First-principles data

Cu3Al/a-ZrO2 | DFT-r2SCAN (remark: a learned potential made the glass) | work function of the separated electrode 4.270 eV | rigid work of separation 1.506 J/m2
Pt3Co/a-Al2O3 | DFT-r2SCAN (remark: a learned potential made the glass) | work function of the separated electrode 5.267 eV | rigid work of separation 1.282 J/m2
Ir3Hf on amorphous ZrO2 | DFT-r2SCAN (remark: a learned potential made the glass) | work function of the separated electrode 4.087 eV | rigid work of separation 3.141 J/m2
crystalline Au3Cu/a-Al2O3, with 7 interfacial O atoms per nm² | DFT-r2SCAN (remark: a learned potential made the glass) | work function of the separated electrode 5.936 eV | rigid work of separation 1.882 J/m2
Pt3Ir/a-HfSiO4 | DFT-r2SCAN (remark: a learned potential made the glass) | work function of the separated electrode 5.335 eV | rigid work of separation 0.686 J/m2
crystalline Mo3ZrN4/a-ZrO2 | DFT-r2SCAN (remark: a learned potential made the glass) | work function of the separated electrode 3.223 eV | rigid work of separation 2.332 J/m2
largely disordered Hf3Au/a-Al2O3, with 7 interfacial O atoms per nm² | DFT-r2SCAN (remark: a learned potential made the glass) | work function of the separated electrode 3.825 eV
LuTl/a-ZrO2 | DFT-r2SCAN (remark: a learned potential made the glass) | work function of the separated electrode 3.216 eV | rigid work of separation 3.077 J/m2
crystalline HfWN2/a-Al2O3 | DFT-r2SCAN (remark: a learned potential made the glass) | work function of the separated electrode 4.382 eV | rigid work of separation 1.206 J/m2
crystalline Sc/a-Al2O3, with 7 interfacial O atoms per nm² | DFT-r2SCAN (remark: a learned potential made the glass) | work function of the separated electrode 3.220 eV | rigid work of separation 2.772 J/m2
W3Sr/a-Al2O3 | DFT-r2SCAN (remark: a learned potential made the glass) | work function of the separated electrode 2.549 eV | rigid work of separation 2.434 J/m2
crystalline NiPt/a-HfO2, with 7 interfacial O atoms per nm² | DFT-r2SCAN (remark: a learned potential made the glass) | work function of the separated electrode 6.219 eV | rigid work of separation 1.979 J/m2
crystalline W3TiN4/a-HfSiO4, with 7 interfacial O atoms per nm² | DFT-r2SCAN (remark: a learned potential made the glass) | work function of the separated electrode 6.116 eV
crystalline Ta3Ni/a-ZrO2 | DFT-r2SCAN (remark: a learned potential made the glass) | work function of the separated electrode 4.378 eV | rigid work of separation 3.614 J/m2
crystalline Zr3VN4/a-ZrO2, with 7 interfacial O atoms per nm² | DFT-r2SCAN (remark: a learned potential made the glass) | work function of the separated electrode 5.012 eV
crystalline TaZrC2/a-ZrO2, with 2 interfacial O atoms per nm² | DFT-r2SCAN (remark: a learned potential made the glass) | work function of the separated electrode 5.374 eV | rigid work of separation 3.778 J/m2